Q: What does ωB97X-D3(BJ) give for the gas-phase abstraction Pt(CH3)2(cod) + O → Pt(CH2)(CH3)(cod) + OH (cod: 1,5-cyclooctadiene)?
A: The Hirshfeld charge on the Pt in the first product is 0.35 e, the O-H distance (new bond in the second product) is 0.98 Å, the O-H Mayer bond order (new bond in the second product) is 0.99 and the Hirshfeld charge on the O in the second product is -0.17 e.